Zr3TaCr8 (Cm), Y substituting for Zr (next to 12 Cr, 3 Ta and 1 Zr), 1 in 9 by MS-B86bl (remark: doubtful: it includes the strain energy of another functional's geometry) -> substitutional energy 1.82 eV
ScNb2Al (No. 123), Mg substituting for Sc, 1/8 substitution by BEEF-vdW (remark: doubtful: it includes the strain energy of another functional's geometry) -> substitutional energy 0.67 eV
ordered NbSnS3.5Se0.5 (No. 156), Bi substituting for Nb (next to 3 S and 3 Se), 1/6 substitution by rVV10 -> substitutional energy 2.47 eV
Co2FeAl (Fm-3m), Zn substituting for Al, 1 in 8 by r2SCAN -> substitutional energy 1.49 eV
Mn7Fe9 (No. 221), Cu substituting for Fe (next to 8 Fe), 1/18 substitution by SevenNet-l3i5 (machine-learned potential) -> substitutional energy 0.80 eV
ScCu5Ga7 (Cm), Zn substituting for Ga (next to 4 Cu, 9 Ga and 1 Sc), 1 in 14 by HSE06 -> substitutional energy -0.04 eV
NaRuBi2O6 (No. 146), S substituting for O (3-fold site), 1/18 substitution by BLYP (remark: doubtful: it includes the strain energy of another functional's geometry) -> substitutional energy 2.40 eV
BaSnTi2O6 (P4mm), Cl substituting for O (site 4 of 4), 1 in 24 by PBEsol -> substitutional energy 2.95 eV